Computed values

We ran MACE-MPA-0 (machine-learned potential) on triclinic Co2Ni3Pt5Cu6 (P1, #1) and found that its polycrystalline shear wave velocity is 2.221 km/s and its θD^el is 315.4 K.
When InGa3BNP4 (Cm) is calculated with PET-MAD-S 1.6 (machine-learned potential), the polycrystalline shear wave velocity is 3.606 km/s and the θD^el is 460.5 K.
We ran r²SCAN on monoclinic Ba4Mg4Bi2SbAsH4 (Pm, #6) and found that its polycrystalline shear wave velocity is 2.117 km/s and its θD^el is 236.5 K.
When orthorhombic Sc6AlGaO2 (Fmmm, #69) is calculated with r²SCAN, the polycrystalline shear wave velocity is 3.246 km/s and the θD^el is 420.9 K.
When Sr3CaGe2O8 (Amm2) is calculated with rigid-ion Morse (force field), the polycrystalline shear wave velocity is 3.482 km/s and the θD^el is 494.7 K.
We ran SevenNet-l3i5 (machine-learned potential) on Nb4Ga2BC (P-31m) and found that its polycrystalline shear wave velocity is 2.940 km/s and its θD^el is 397.5 K.
We ran PET-OMat-S (machine-learned potential) on MnFeIr4Ga8 (C2/m) and found that its polycrystalline shear wave velocity is 1.970 km/s and its θD^el is 265.8 K.
We ran MACE-MPA-0 (machine-learned potential) on orthorhombic Mg3La2YZn6In3 (F222, #22) and found that its polycrystalline shear wave velocity is 2.371 km/s and its θD^el is 278.7 K.
When orthorhombic Y3BiO4Se2 (Amm2, #38) is calculated with SevenNet-l3i5 (machine-learned potential), the polycrystalline shear wave velocity is 1.709 km/s and the θD^el is 217.9 K.
We ran PBEsol on Mn3Co4Ga (I4/mmm) and found that its polycrystalline shear wave velocity is 3.590 km/s and its θD^el is 533.9 K.
We ran PET-OMAD-S (machine-learned potential) on monoclinic La2Lu2Te2SeS (P2/m, #10) and found that its polycrystalline shear wave velocity is 1.613 km/s and its θD^el is 180.6 K.
We ran PBEsol on monoclinic Ga2SSeTe (Cm, #8) and found that its polycrystalline shear wave velocity is 1.945 km/s and its θD^el is 217.8 K.
We ran PET-OMat-S (machine-learned potential) on monoclinic CsRb2I3Br6 (C2/m, #12) and found that its polycrystalline shear wave velocity is 0.846 km/s and its θD^el is 81.24 K.
We ran PBEsol on orthorhombic LaYCu2Hf4N8 (Amm2, #38) and found that its polycrystalline shear wave velocity is 3.550 km/s and its θD^el is 511.1 K.
We ran PET-OMAD-S (machine-learned potential) on monoclinic LaSc3Lu4S12 (Pm, #6) and found that its polycrystalline shear wave velocity is 2.133 km/s and its θD^el is 256.8 K.
We ran PBEsol on monoclinic MgCdSSe (Cm, #8) and found that its polycrystalline shear wave velocity is 1.971 km/s and its θD^el is 225.2 K.
When tetragonal Hf4Pt4AlInSb2 (I-4, #82) is calculated with PBEsol, the polycrystalline shear wave velocity is 2.312 km/s, the θD^el is 281.1 K and the directional harmonic mean hole mass ⟨1/mh*⟩⁻¹ is 0.493 m0.
We ran PET-OMat-S (machine-learned potential) on orthorhombic Cd3HgSe3S (Amm2, #38) and found that its polycrystalline shear wave velocity is 1.614 km/s and its θD^el is 175.5 K.
When Ba2PbF6 (Immm) is calculated with PBEsol, the polycrystalline shear wave velocity is 2.039 km/s and the θD^el is 257.4 K.
When orthorhombic Fe8Co6MnNi (Fmmm, #69) is calculated with MACE-MPA-0 (machine-learned potential), the polycrystalline shear wave velocity is 3.305 km/s and the θD^el is 485.0 K.
We ran PET-OMat-S (machine-learned potential) on monoclinic Nb2TaMo2W4 (C2/m, #12) and found that its polycrystalline shear wave velocity is 2.495 km/s and its θD^el is 326.3 K.
We ran SevenNet-0 (machine-learned potential) on Cu3Ag6Pd3Sn4 (Cm) and found that its polycrystalline shear wave velocity is 1.308 km/s and its θD^el is 170.8 K.
We ran SevenNet-l3i5 (machine-learned potential) on monoclinic Ba3ScAlBi4 (Cm, #8) and found that its polycrystalline shear wave velocity is 1.172 km/s and its θD^el is 117.1 K.
When monoclinic LuLi3Ag2 (C2/m, #12) is calculated with PBEsol, the polycrystalline shear wave velocity is 1.573 km/s and the θD^el is 198.6 K.
We ran PET-OMAD-S (machine-learned potential) on Hf3TiIn2Al2 (I4mm) and found that its polycrystalline shear wave velocity is 2.412 km/s and its θD^el is 299.5 K.
When monoclinic MgZn2V2O8 (C2/m, #12) is calculated with PET-OMAD-S+D3(BJ) (machine-learned potential), the polycrystalline shear wave velocity is 3.708 km/s and the θD^el is 558.5 K.
We ran SevenNet-l3i5 (machine-learned potential) on triclinic Ir3RhP8 (P1, #1) and found that its polycrystalline shear wave velocity is 2.462 km/s and its θD^el is 331.9 K.
We ran PET-OMat-S (machine-learned potential) on orthorhombic NbW2Rh3Al6 (Cmmm, #65) and found that its polycrystalline shear wave velocity is 2.728 km/s and its θD^el is 371.2 K.
We ran PBEsol on RuSnPb7 (P-6) and found that its polycrystalline shear wave velocity is 1.080 km/s and its θD^el is 120.9 K.
We ran PET-OMAD-S (machine-learned potential) on monoclinic Cu4Si2SeS5 (Cm, #8) and found that its polycrystalline shear wave velocity is 2.843 km/s and its θD^el is 364.6 K.
When rhombohedral Sr3VPO8 (R3m, #160) is calculated with PET-OMAD-S (machine-learned potential), the polycrystalline shear wave velocity is 3.015 km/s and the θD^el is 423.8 K.
When tetragonal ThNp3O4Se4 (I4mm, #107) is calculated with MACE-MPA-0 (machine-learned potential), the polycrystalline shear wave velocity is 2.126 km/s and the θD^el is 269.1 K.